{"compound": "YCoB2", "space_group": "No. 62", "method": "HSE06 hybrid DFT", "sizes of the largest moments within atomic spheres (Co) [μB]": 1.43}
{"compound": "SrPaF6", "space_group": "Fm-3m", "method": "HSE06 hybrid DFT", "sizes of the largest moments within atomic spheres (Pa) [μB]": 0.79}